Simulation summary

Ga-Zn-O in the amorphous phase (Ga:Zn at. ratio 1:2), Zn atom (bonded to 4 O; 3.36 Å from the defect) at an O vacancy (charge 0; the missing O was bonded to 1 Ga and 2 Zn; nearest metals Zn at 1.3 Å, Ga at 1.6 Å, Zn at 1.7 Å, Zn at 3.4 Å and Ga at 3.5 Å) by r2SCAN meta-GGA (remark: such values missed their lab check; a learned potential made the glass) -> ⁶⁷Zn C_Q 27.7 MHz, asymmetry parameter η of the electric field gradient tensor 0.26
a parallel bilayer of CdCl2 on GaSe midway between AbbA BcA and AbbA CaB stacking, sites lettered from the bottom, anions in capitals, strained to a common lattice by HSE06-D3(BJ) on r2SCAN+rVV10 geometries (remark: not checked against measurements; sensitive to the layer spacing, which this method didn't relax) -> stacking energy ΔE referenced to AbbA BcA 15.35 meV per unit cell
Ga-Zn-O in the amorphous phase (Ga:Zn at. ratio 1:5), O atom (bonded to 4 Zn; 2.89 Å from the defect) at interstitial H (charge -1; as H on metal; nearest metals Zn at 1.6 Å, Ga at 2.6 Å, Zn at 2.7 Å, Zn at 3.0 Å and Ga at 3.0 Å) by r2SCAN meta-GGA (remark: such values missed their lab check; a learned potential made the glass; usually not the lowest form at this charge; includes a lasting rearrangement of the glass) -> C_Q(¹⁷O) -1.63 MHz, asymmetry parameter η of the electric field gradient tensor 0.83
bare, unpassivated (001) surface of the C54 polymorph of TiSi2, C atom (bonded to 3 H and C; 3.2 Å above the adsorbate-free surface's top heavy atom; one of 5 alike) of intact adsorbed W(NtBu)2(NMe2)2, θ = 0.64 nm⁻² by RPBE ΔSCF on r2SCAN+rVV10 geometries (remark: not checked against measurements; the thin slab distorts; the surface is metastable, as it has a lower form; partly dissociated, with a bond stretched by over 18%; a bond of the surface opens) -> core-level C 1s binding-energy shift (relative to C bonded to 3 H and C in gaseous W(NtBu)2(NMe2)2, after adding the adsorbate-free surface's work function) -1.68 eV
solid Y(C9H15O2)3(phen) (C9H15O2 has SMILES CC(C)C(=O)C=C([O-])C(C)C), molecular crystal, space group P21/c, 4 formula units per primitive cell, hypothetical packing copied from the Dy analogue by rev-vdW-DF2 -> mean distance between bonded yttrium and oxygen atoms 2.313 Å, mean distance between bonded yttrium and nitrogen atoms 2.559 Å, shortest intermolecular C···H distance 2.62 Å, min. intermol. H-H dist. 2.13 Å, shortest intermolecular O···H distance 2.43 Å
otherwise H-covered Si(110), band of the umbrella of GeH3 bonded to Ge (one mode per cell) at the reacting site after the step GeH4(g) → GeH3* + H* (at two bonded surface atoms (bare Ge and bare Ge)), 1.3 nm² cell by r2SCAN+rVV10 (remark: not checked against measurements; the product may have lower forms) -> surface-normal component of the infrared intensity per cell 90 km/mol
baddeleyite (zirconia), O-site N (N_O), 3-fold Zr-coordinated O site, mean distance 2.09 Å, total magnetic moment 1 μB for q = +2 and 0 μB for q = +1, metastable configuration for q = +1 by DD-r2SCAN (remark: it has rearranged away from the named sites; one charge is never the lowest (negative U); the host also self-traps holes; from an extrapolated curve; such barriers missed their lab check, and real ones can be far lower) -> classical barrier for hole capture at charge state +1 (configuration-coordinate diagram) 0.12 eV
the reaction RuCp2* → Ru(Cp)* + (Cp)* on Al-terminated RuAl(100) precovered with 3.1 CH3CH(CH2)CH3 per nm², 1.61 nm² cell by harmonic transition-state theory on optB88-vdW//rev-vdW-DF2 (remark: the same calculation in rev-vdW-DF2 missed its lab check on clean surfaces' barriers; DFT didn't follow the whole path; may be too fast, as any rise to the separated fragments isn't counted) -> decadic logarithm of the forward rate coefficient in s⁻¹ at 200 °C -15.8, decadic logarithm of the forward rate coefficient in s⁻¹ at 300 °C -10.8, decadic logarithm of the forward rate coefficient in s⁻¹ at 400 °C -7.3, common logarithm of the reaction probability per surface collision from the gas phase at 300 °C, layer blocking not included -20.4
bond-breaking step that turns adsorbed SiI3OCH(CH3)2 into adsorbed SiI2OCH(CH3)2 plus iodine adatom on Si/Ti-terminated Ti5Si3(0001) by rev-vdW-DF2 (remark: not checked against measurements; the program warned about an electronic state; an adsorbate has partly split) -> energy change of the surface reaction, each species adsorbed on its own -2.37 eV
Mg-doped Ge (Fd-3m, 3.12 at.% substitutional Mg, 1.4×10²¹ cm⁻³), regularly spaced neutral dopants, constrained to the pristine r2SCAN cell, no SO coupling, CBM assigned to the L point by LAK on r2SCAN geometries (remark: the same calculation in HSE06 missed its lab check) -> calculated bandgap shift of the undoped host with the same number of holes and a uniform compensating background 0.014 eV, absorption-edge blueshift for the pristine host with as many holes and a uniform compensating background 1.207 eV, hole optical effective mass (undoped host, same hole concentration, jellium background) 0.375 m₀, unscreened plasmon energy of the undoped host at matched hole density in a homogeneous neutralizing background 3.17 eV
GaSb (F-43m) with Be on 1.56% of the Ga sites (2.7×10²⁰ cm⁻³), periodic array of neutral dopants, at the undoped r2SCAN+rVV10 lattice, no spin-orbit coupling by LAK on r2SCAN geometries (remark: not checked against measurements) -> EF depth below EV (undoped host in the RBA, same hole density p) 0.164 eV, g(EF) of the undoped host in the rigid-band model at equal hole concentration 2.6e+21 per eV per cm³
5-coordinated surface site of GaF3 (01-12), reaction Ga(tfac)2* + F* → Ga vacancy + GaF(tfac)2(g) (tfac = trifluoroacetylacetonate) at a top Ga atom (originally bonded to 5 F), 2.01 nm² supercell by rev-vdW-DF2//r2SCAN+rVV10 (remark: not checked against measurements; a state may be metastable) -> desorption energy of the volatile etch product 3.17 eV
molybdenum disilicide (MoSi2) (I4/mmm, No. 139), oxygen trapped by the molybdenum vacancy, O in 3-fold Si coordination by r2SCAN meta-GGA -> shortest O-Si interatomic distance 1.69 Å, distance from O to the nearest ideal Mo lattice site (vacant) 1.28 Å
the reaction SiBr3I* → SiBr2I* + Br* on Si-terminated HfSi(210) (axes b < c < a) by rev-vdW-DF2 (remark: this method missed its lab check; a lower path, on which other bonds change too, may exist; the barrier may be too low, as DFT didn't follow the whole path; it probably has a faster way to split) -> transition-state energy relative to the gas-phase reactant -2.31 eV
α-cristobalite SiO2(101) with a single-silanol surface concentration of 4.9 × 10¹⁴ cm⁻², reaction O-GeF3* + H2O → O-GeF2(OH)* + HF (co-reactant's ligand exchange; following O-H* + GeF4 → O-GeF3* + HF; the grafted Ge is bonded to one O of the surface), cell area 1.63 nm² by HSE06-D3(BJ)//r2SCAN+rVV10 -> calculated electronic gap of the thin slab model with its surface states prior to the reaction step 6.89 eV, top of the slab's occupied states referenced to vacuum before the step -9.24 eV, energy of the slab's lowest unoccupied state relative to the vacuum level before reaction -2.35 eV, calculated band gap Eg of the thin slab with surface states at the transition-state geometry 7.67 eV, calculated energy gap of the reacted thin slab including surface states once any gaseous product has left 7.31 eV, ε_HOMO of the product slab relative to the vacuum level after removal of any volatile product -9.19 eV
reactant complex of the gas-phase oxidative addition NbCp(CO)3 + CH3CH2I → Nb(C2H5)CpI(CO)3, singlet state by ωB97X-D3(BJ) -> entropy with respect to the infinitely separated reactants (298 K, 1 bar) -178.4 J/(mol K), Σq_Hirshfeld (atoms of reactant 1) -0.23 e
gallium nitride (GaN), Fe-vacancy pair (Fe_Ga–V_N), spin state with total moment 5 μB for defect charge +3 and 4 μB for defect charge +2, metastable form of the defect at charge +2 by DD-r2SCAN + one-dimensional multiphonon theory with HSE06 coupling (remark: other routes probably dominate; the repulsion is overstated; such values missed their lab check badly, and real capture can be far faster) -> direct multiphonon hole capture cross-section at room temperature, charge state +2 1.6e-21 cm²
F loss from TiF2* to give TiF* and F* on the Al-terminated (110) facet of Al3Ti already carrying 10.7 C adatoms per nm², supercell area of 1.4 nm² by harmonic transition-state theory on rev-vdW-DF2 (remark: this method missed its lab check on clean surfaces' barriers; the surface itself rearranges; the layer rearranges into a lower form than its reference; an adsorbed state may be short-lived; the layer has a lower arrangement that the search missed; the saddle has no imaginary mode on a rigid slab; counts from the reactant's rearranged layer; the top may be too high, as its layer is in a higher form than the reactant's; may include a further rebuilding of the surface; the saddle is mainly another motion than the bond's breaking) -> decadic logarithm of the forward rate coefficient in s⁻¹ at 200 °C 5.8, decadic logarithm of the forward rate coefficient in s⁻¹ at 300 °C 7.1, decadic logarithm of the forward rate coefficient in s⁻¹ at 400 °C 8.0
Ge(111), with one H on each top Ge atom, etch step Cl(g) → Cl (on its neighbour Ge), with the surface's Ge-Ge parted (the first reaction of Cl• near the Ge-Ge back bond of (*Ge)GeCl3; once the site has reacted with 2 HCl), 1.25 nm² cell by r2SCAN+rVV10 (remark: its electronic state is in doubt) -> d(Ge–Cl) of the new bond in the product 2.23 Å
one Cs atom on free-standing monolayer 1H-MoSe2 with one Mo vacancy, at the transition state for passing through by r2SCAN+rVV10 -> E_def(sheet) 2.28 eV
Ge(001)-2x1:H, reaction GaCl3(g) + H* → GaCl2* + HCl(g) (exchange with a surface group; the two bonds swap partners) at a surface Sn atom next to Ge, 2.56 nm² supercell by RPBE//r2SCAN+rVV10 (remark: not checked against measurements) -> barrier height referenced to the adsorbed state 0.76 eV, ETS − E(separated reactants) 0.76 eV, backward barrier from the adsorbed products 0.65 eV
aqueous cleavage of the Si-O bond of Si(OH)2-O in the ring Si(OH)2O(SiH2O)2 (a cluster model of strained SiO2) by HO2⁻ (keeping its O-O bond), plus 3 explicit H2O, etchant conc. 1 M, proceeding associatively by B3LYP-D4/C-PCM (remark: this method missed its lab check) -> free-energy increase ΔG at 25 °C between the two states identified by ωB97M-V as setting the barrier 62.0 kJ/mol
bare Ir(111) substrate, ordered monolayer of the carboxylic acid C8H8O2 (R-COOH → RCOO* + ½ H2, R = benzyl), packing density 5.24 molecules/nm², 2 per supercell by optB88-vdW on rev-vdW-DF2 geometries (remark: not checked against measurements; a thicker slab probably binds a little more strongly) -> grafting energy per molecule from the vapour onto the ungrafted surface (favourable when negative) -1.19 eV
an antiparallel bilayer of WGe2N4 sliding from AbBcBbA BaAcAaB to AbBcBbA CbBaBbC stacking, sites lettered from the bottom, anions in capitals by DFT-LDA (remark: not checked against measurements; the LDA lacks long-range dispersion) -> interlayer binding energy (in AbBcBbA BaAcAaB stacking) 13.95 meV/Å²
HfZrO4 (Pc), Si on Hf's site next to W on Hf's site, polar orthorhombic phase, Hf and Zr in alternate (001) planes, charge 0, spin 1, about C1 symmetry, nucleus: Zr with 7 O at 2.11 to 2.30 Å, 3.36 Å from the atom with the most spin by PBEsol on HSE06 geometries (remark: hardly checked against measurements for such a metal; the isotropic part is numerically unsure by about 3 MHz; the isotropic part lacks core polarization) -> a_iso(⁹¹Zr) -5.00 MHz
wurtzite Al0.67Sc0.33N(0001) sandwiched between short-circuited Ru(0001) electrodes, 10 cation planes thick, ordered alloy with zigzag chains of the rarer cation, hcp Ru strained to fit the film, abrupt single-domain model, at the interface that the polarization points away from by r2SCAN+rVV10 (remark: not checked against measurements) -> number of contacts per unit area between film N and electrode Ru atoms 16.9 per nm², shortest contact distance between film N and electrode Ru atoms 2.06 Å, average N(film)–Ru(electrode) contact distance 2.30 Å, number of contacts per unit area between film Al and electrode Ru atoms 13.3 per nm², shortest contact distance between film Al and electrode Ru atoms 2.69 Å, average Al(film)–Ru(electrode) contact distance 2.91 Å
single Ag atom adsorbed at the B step edge (triangular microfacet) of Mg(0001) by r2SCAN+rVV10 (remark: the adatom is metastable, as it's lower once it enters or rearranges the surface) -> step-foot site energy referenced to the terrace -0.710 eV
4H-SiC (P63mc) with Pb on 2.78% of the Si sites (1.3×10²¹ cm⁻³), periodic array of neutral dopants, site beside 4 C (hexagonal), at the undoped r2SCAN lattice, site symmetry 3m, no spin-orbit coupling by r2SCAN meta-GGA (remark: not checked against measurements; another form is close in energy, and other methods may prefer it) -> number of mobile carriers per dopant in the bands of the host 0.00
amorphous 5:1:3 indium-gallium-zinc oxide, O atom (bonded to 2 In and 2 Zn; 3.72 Å from the defect) at an O vacancy holding one H (charge +1; as H on metal; the missing O was bonded to 2 In and 2 Zn; nearest metals Zn at 1.9 Å, Zn at 2.0 Å, In at 2.2 Å, In at 2.4 Å and Ga at 3.3 Å) by r2SCAN meta-GGA (remark: such values missed their lab check; a learned potential made the glass) -> C_Q(¹⁷O) -1.69 MHz, asymmetry parameter η of the electric field gradient tensor 0.40
dissociation RhCl(CO)2* → RhCl(CO)* + CO* on the Si-terminated RhSi(011) surface (MnP structure, axis setting b < a < c) precovered with 12.6 Si atoms per nm², supercell area of 1.58 nm² by harmonic transition-state theory on r2SCAN+rVV10//rev-vdW-DF2 (remark: the same calculation in rev-vdW-DF2 missed its lab check on clean surfaces' barriers; the search may have missed a lower arrangement of the layer; only an estimate, as no saddle converged; may be too fast, as any rise to the separated fragments isn't counted) -> log10 of the reaction probability per gas-surface collision at 300 °C 0.0
an N vacancy with added Cl near the interface of SiO2 on the polar faces of GaN, 1.3 Å into the GaN from interface 1, the Ga face, (0001), of GaN against SiO2 by r2SCAN meta-GGA (remark: one site in one model; the defect moves or rebonds away from this site; includes a wider rearrangement of the stack; its rebonding leaves an atom further out short of a bond; not checked against measurements) -> binding energy of Cl relative to a free Cl atom (positive if bound), charge state +2 before and after binding 2.68 eV
a Si dangling bond (backed by three O) near the interface of SiO2 on Si(001) under 1.5% biaxial compression, 3.6 Å into the amorphous SiO2 from interface 2, total charge 0, reaction: Si• + H2 → Si-H + H by LC-ωPBE (remark: one path at one site in one model; an end point may not be fully relaxed; the same calculation in HSE06 missed its lab check) -> Ea,fwd 0.52 eV, activation energy of the reverse reaction 0.28 eV, energy difference between final and initial states, E_f − Ei 0.25 eV